CsGaGeO4 (space group P63, #173) by r²SCAN → m_h* along c 2.5 m_e